Calculated properties

Compound; Space group; Case; Method; Remark; Result
the reaction Ru(CH2CHCHCH2)(PhEt)* → Ru(cyclo[C(CHCH3)CHCHCHCHCH])(CH2CHCHCH2)* + H* on Ru(0001) precovered with 7.5 NH per nm²; -; 1.59 nm² cell, PhEt: ethylbenzene; RPBE//rev-vdW-DF2; the reactant is unbound in this method, so this means little; activation energy from the adsorbed reactant 0.64 eV
otherwise clean GaAs(110) surface; -; "reaction Ga(CH3)2* → GaCH3* + CH3* (decomposition of an adsorbed fragment; the group's CH3 moves to a surface Ga atom that is bonded to its site, and its Ga atom bonds to a surface As atom that is two bonds from its site) at two bonded surface atoms (Ga-CH3 and As-Ga(CH3)2), slab model with a 1.35 nm² lateral cell"; transition-state theory on RPBE//r2SCAN+rVV10; "r2SCAN+rVV10 missed its lab check on barriers; a lower path may exist"; "log10[k(400 °C)/s⁻¹] 8.2; log10[k(550 °C)/s⁻¹] 9.1; log10[k(700 °C)/s⁻¹] 9.6"
monoclinic HfO2; P21/c; pair made of lanthanum on the hafnium site and the oxygen vacancy (La_Hf–V_O), on O bonded to 3 Hf at 2.08 Å on average, magnetization 1 μB per cell at charge +2 and 0 μB per cell at charge +1; DD-r2SCAN; the host itself traps this carrier about as well; "(2+/+) level relative to the valence band maximum 0.64 eV; (2+/+) level's depth below the conduction band minimum 5.94 eV"
amorphous In-Ga-Zn oxide (In:Ga:Zn = 4:2:3); -; "O atom (bonded to 3 In; 3.96 Å from the defect) at interstitial H (charge -1; as H on metal; nearest metals In at 1.8 Å, In at 2.2 Å, Zn at 2.4 Å, In at 2.5 Å and In at 3.1 Å)"; r2SCAN; "such values missed their lab check; a learned potential made the glass; usually not the lowest form at this charge"; "¹⁷O quadrupolar coupling constant C_Q 5.14 MHz; EFG asymmetry parameter η 0.12"
aqueous reaction Si(OH)3-N(SiH3)2 + F⁻ (Si–N cleavage, SiN_x cluster model); -; microsolvated by 3 extra waters, 1 mol/L etchant, associative route; r2SCAN-D4/SMD//B3LYP-D4; "this method missed its lab check; the change with temperature is unreliable; ωB97M-V's Si-N barriers are far below those from measured etch rates"; per-bond log10 TST rate (rate in s⁻¹) for 1 M etchant at T = 80 °C 0.9
Al2O3 with an amorphous structure; -; one He atom, single-cell bottleneck in a ring containing 4 aluminum and 4 oxygen atoms, center-to-nearest-atom distance 1.82 Å in the pristine glass, closest approach 1.96 Å between He and O; rev-vdW-DF2 on r2SCAN+rVV10 geometries; "not checked against measurements; a learned potential made the glass"; "permeation barrier (highest point on the lowest-barrier path through the glass, relative to the free gas) 2.02 eV; migration barrier from the lowest-energy site to the highest saddle point on the most favorable path through the glass 1.93 eV"
amorphous InGaZnO4 of low density (4.75 g/cm³); -; "O atom (bonded to 2 In, 1 Ga and 1 Zn; 3.37 Å from the defect) at an O vacancy holding one H (charge +1; as H on metal; the missing O was bonded to 2 In and 1 Ga; nearest metals Ga at 1.9 Å, In at 2.4 Å, In at 2.9 Å, Zn at 3.3 Å and Zn at 4.0 Å)"; HSE06 on r2SCAN geometries; "such values missed their lab check; a learned potential made the glass; the sign means little, as η is near 1"; ¹⁷O quadrupolar coupling constant C_Q 0.84 MHz
α-cristobalite SiO2(101) slab with single (Q3) silanols at a coverage of 4.9 nm⁻²; -; "Hf atom (in Cl3H3HfO4Ta; bonded to 2 O and 3 Cl, and to O of the surface) of the adsorbed product of the step Ta-O-H* + HfCl4 → Ta-O-HfCl3* + HCl (earlier: TaCl5 binds at O-H and loses Cl as HCl, then H2O replaces the grafted group's Cl with OH, releasing HCl (four times)), coverage 0.61 × 10¹⁴ cm⁻²"; HSE06 ΔSCF on r2SCAN+rVV10 geometries; "not checked against measurements; the product may have lower forms; less sure for a transition metal in a compound"; XPS chemical shift of Hf 4f7/2 vs. Hf bonded to 4 Cl in HfCl4(g) -1.36 eV
aqueous reaction Si(NHSiH3)(OH)2-NHSiH3 + F⁻ (Si–N cleavage, SiN_x cluster model); -; microsolvated by 3 extra waters, 1 mol/L etchant, associative route; ωB97M-V/C-PCM//B3LYP-D4; "this method missed its lab check; ωB97M-V's Si-N barriers are far below those from measured etch rates"; "activation free energy at 25 °C (largest rise from the reactants or any earlier minimum) 67.5 kJ/mol; per-bond log10 TST rate (rate in s⁻¹) for 1 M etchant at T = 25 °C 1.0"
gaseous TiF3(OH); -; name: trifluoro(hydroxo)titanium; ωB97M-V//ωB97X-D3(BJ); -; "O 2p contribution to the orbital from which the electron is removed in vertical ionisation 84 %; F 2p contribution to the orbital from which the electron is removed in vertical ionisation 10 %; Ti 3d contribution to the orbital from which the electron is removed in vertical ionisation 5 %; RMS radius of the vertically ionized orbital 1.2 angstrom"
3-layer stack of InSe in AbbA BccB AbbA stacking; -; site letters run upward, anions uppercase, doped between two symmetric gate electrodes, Fermi statistics at 300 K, nuclei fixed, step = V_above − V_below with each vacuum potential extrapolated to mid-height between the outermost atoms; LDA; the same calculation in r2SCAN+rVV10 missed its lab check; "ΔV at nh = 3×10¹³ cm⁻² 0.1 mV; ΔV at nh = 1×10¹³ cm⁻² 0.0 mV; ΔV at nh = 0.3×10¹³ cm⁻² 0.0 mV; electrostatic potential jump in the absence of free carriers 0.0 mV; potential step ΔV at 0.3×10¹³ cm⁻² electron doping 0.0 mV; potential step ΔV at 1×10¹³ cm⁻² electron doping 0.0 mV"
near-interface N-Si2 dangling bond in the Si3N4/Si(001) system; -; 4.1 Å into the amorphous Si3N4 from interface 2, total charge 0, reaction: N• + H2 → N-H + H; HISS; "one path at one site in one model; the H2 is bound to the site; the released atom ends up bonded, not free; a doubtful saddle; no saddle lies above both ends; a carrier stays in the bands, so the reacting atoms have another charge; not checked against measurements"; activation energy of the reverse reaction 0.91 eV
the gas-phase dissociative ionization e⁻ + InH2(NH2) → InH(NH2)⁺ + H + 2 e⁻; -; -; PBE0-D3(BJ)//ωB97X-D3(BJ); "not checked against measurements; a structure keeps a stray imaginary mode"; thermochemical threshold at 0 K 9.56 eV
a-InGaZnO (In:Ga:Zn = 4:1:1); -; O atom (bonded to 3 In at 2.02 to 2.23 Å), no defects, quench #1; r2SCAN with semicore states; "such values missed their lab check; a learned potential made the glass"; ¹⁷O quadrupolar coupling constant C_Q 5.59 MHz
amorphous In-Ga-Zn oxide (In:Ga:Zn = 1:4:1); -; "O atom (bonded to 3 Ga; 3.88 Å from the defect) (the lower in shift of 2 such) at interstitial H (charge +1; as a hydroxyl; nearest metals In at 2.4 Å, Ga at 2.5 Å, Ga at 2.6 Å, Ga at 2.8 Å and Ga at 3.0 Å)"; r2SCAN; "not checked against measurements; a learned potential made the glass; without the cell's charged background, about 0.2 eV higher per unit of positive charge; with the core hole its sign may differ"; "initial-state ΔBE(O 1s) vs. the O mean in the defect-free film -0.14 eV; O 1s binding energy shift in the initial-state approximation, relative to the same atom without the defect 0.16 eV"
a-InGaZnO (In:Ga:Zn = 2:1:2); -; "O atom (bonded to 2 Ga and 1 Zn; 3.77 Å from the defect) at an O vacancy (charge 0; the missing O was bonded to 2 In and 2 Zn; nearest metals Zn at 1.6 Å, Zn at 1.7 Å, In at 1.9 Å, In at 2.6 Å and Ga at 3.4 Å)"; r2SCAN; "not checked against measurements; a learned potential made the glass; with the core hole its sign may differ"; "initial-state ΔBE(O 1s) vs. the O mean in the defect-free film -0.20 eV; O 1s binding energy shift in the initial-state approximation, relative to the same atom without the defect -0.11 eV"
reaction H2* + O* → OH* + H* on Ru/Si-terminated CsCl-type RuSi(110); -; -; harmonic transition-state theory on r2SCAN+rVV10//rev-vdW-DF2; the same calculation in rev-vdW-DF2 missed its lab check on barriers; "log10 of the site-normalized forward rate constant in s⁻¹ at unit coverages, 200 °C 3.7; log10 of the site-normalized forward rate constant in s⁻¹ at unit coverages, 300 °C 5.3; log10 of the site-normalized forward rate constant in s⁻¹ at unit coverages, 400 °C 6.4; base-10 logarithm of the per-site reverse rate constant in s⁻¹ at 300 °C and unit coverages 5.8"
Hf5Ge3; P63/mcm; r2SCAN lattice parameters and atomic positions; r2SCAN + Boltzmann transport with a constant mean free path; "this method missed its lab check; the bands' parts of the mean Hall coefficient nearly cancel, so unequal scattering could change even its sign"; "ordinary low-field Hall coefficient RH for B ∥ a at 295 K (negative for electrons) -2.03 ×10⁻¹⁰ m³/C; ordinary part of the weak-field Hall coefficient at 295 K for H//c (RH < 0 if electron-like) 5.57 ×10⁻¹⁰ m³/C; direction-averaged ordinary low-field Hall coefficient RH at 295 K (negative for electrons) 0.504 ×10⁻¹⁰ m³/C"
reaction CO* → C* + O* on Al/Ni-terminated NiAl(110) precovered with 8.5 CO per nm²; -; slab area 0.94 × 10⁻¹⁴ cm² per cell; r2SCAN+rVV10//rev-vdW-DF2; "the same calculation in rev-vdW-DF2 missed its lab check on clean surfaces' barriers; the surface itself rearranges; the barrier may be too high, as the path starts above the reactants' lowest state; the saddle has no imaginary mode on a rigid slab; the saddle is mainly another motion than the bond's breaking"; activation barrier for the back reaction starting from separately adsorbed products 1.97 eV
alpha-As2Se3; -; interstitial oxygen (O_i); DD-RSH-CAM; "a lower state may be missing; this method missed its lab check"; "(0/2-) level relative to the valence band maximum 1.62 eV; (0/2-) level's depth below the conduction band minimum 0.57 eV"
gaseous W(SiH2Cl)Cl(CO)5; -; -; ωB97X-D3(BJ); -; electric dipole moment 1.53 D
gaseous trimethoxo(pentamethylcyclopentadienyl)titanium (Ti(C5Me5)(OMe)3); -; "C atom (bonded to 3 C and Ti; one of 5 alike), isolated molecule"; r2SCAN on r2SCAN+rVV10 geometries; -; "Q_Bader of C (ground state) -0.26 e; final-state Bader charge of C, including the core-hole charge -1.26 e; range of initial-state C 1s core-level shifts among like atoms (max − min) 0.13 eV"
bare (100) face of TiN; -; "reaction RuO4 → RuO3* + O* at a full inhibitor layer of isopropanol (bound by iPrOH → C3H7O* + ½ H2; 5.0 per nm²), less one molecule per cell,, 1.78 nm² of surface per supercell"; r2SCAN+rVV10; "not checked against measurements; from a constrained structure, not a true saddle; its electronic state is in doubt"; "energy of the transition state with respect to the separated reactants -8.31 eV; transition-state energy difference between the inhibited and uninhibited surfaces (inhibited − uninhibited, each at its best site) -1.32 eV"
polar orthorhombic (Pca21) ZrO2 with Al on 6.25% of the cation sites and compensating vacancies on 1.56% of the O sites; -; (111) film at -1% biaxial strain, one quasi-random Zr30Al2O63 cell; r2SCAN; "not checked against measurements; the polar phase is strongly distorted"; "mean strain-clamped static permittivity, electronic plus ionic 33.3; through-thickness static dielectric constant at fixed strain 34.0; direction-averaged optical permittivity 4.91; εa at fixed strain (static, long axis) 20.9; εb at fixed strain (static) 29.9; low-frequency dielectric constant along [001], the polar axis, at constant strain 49.0"
one Li atom on free-standing monolayer 1H-WSe2 with two Se vacancies, one in each face and as close as they can be; -; -; HSE06+rVV10 on r2SCAN+rVV10 geometries; "the same calculation in r2SCAN+rVV10 missed its lab check; the path crosses beside the opening"; "saddle-point energy for permeation relative to the free atom 1.22 eV; ETS for penetration vs. adatom on the pristine sheet 2.40 eV"
the gas-phase reaction ZnH2 + NH3 → ZnH(NH2) + H2; -; -; CCSD(T)//PBE0-D3(BJ); not checked against measurements; ΔH_rxn at 298 K -18.2 kJ/mol
gaseous GeCl2(NH2)2; -; name: diaminodichlorogermane; ωB97X-D3(BJ); -; "Hirshfeld partial charge on germanium 0.48 e; Hirshfeld charge per Cl atom -0.17 e; Hirshfeld charge per amido ligand -0.07 e"
H2* dissociation to 2 H* on Cp/Rh(111) at 1.3 Cp/nm²; -; slab area 1.57 × 10⁻¹⁴ cm² per cell; harmonic transition-state theory on RPBE//rev-vdW-DF2; -; "base-10 logarithm of the per-site reverse rate constant in s⁻¹ at 300 °C and unit coverages 8.3; log10 of the reactive uptake coefficient at 300 °C, excluding site blocking by the layer -0.5"
amorphous In-Ga-Zn oxide (In:Ga:Zn = 5:1:6); -; O atom (neighbours Zn at 2.01 Å (which has 4 O), In at 2.14 Å (5 O), In at 2.23 Å (5 O), In at 2.32 Å (6 O)), defect-free, quenched sample 4, 1 eV broadening, energy scale calibrated to ZnO's measured peak; LAK with a full core hole on r2SCAN geometries; "such values missed their lab check; a learned potential made the glass"; "O K-edge absorption onset at a cross section of 0.25 Mb 531.37 eV; intensity-weighted mean energy of the O K-edge absorption (528–548 eV) 538.06 eV; energy position of peak 1 of 2 in the O K-edge X-ray absorption near-edge structure 533.4 eV; O K-edge XAS peak position (peak 2 of 2) 538.0 eV"
aqueous cleavage of the Si-O bond of Si(OSiH3)F2-OSiH3 (a cluster model of SiO2) by water (helped by NH4⁺); -; microsolvated by 3 extra waters, 1 mol/L etchant, associative route; LC-ωPBE-D3(BJ)/SMD//B3LYP-D4; "this method missed its lab check; the change with temperature is unreliable"; per-bond log10 TST rate (rate in s⁻¹) for 1 M etchant at T = 80 °C 2.4
4H-SiC; -; pair made of the silicon vacancy and interstitial fluorine (V_Si–F_i), 4H polytype, charge 0, spin 3/2, on the hexagonal site of Si, about Cs symmetry, nucleus: Si with 4 C at 1.84 to 1.89 Å, 1.84 Å from the atom with the most spin, mean of 5 alike; HSE06; "a state with opposed spins is lower; not HSE06's ground state; the isotropic part lacks core polarization"; "eigenvalue of A(²⁹Si) closest to zero 11.2 MHz; ²⁹Si A-tensor principal component of second-largest magnitude 11.3 MHz; silicon-29 hyperfine interaction along the principal axis of strongest coupling 11.7 MHz"
gas-phase dissociative electron attachment e⁻ + SnH2(OMe) → SnH(OMe) + H⁻; -; -; ωB97M-V//ωB97X-D3(BJ); not checked against measurements; thermochemical threshold at 0 K 0.73 eV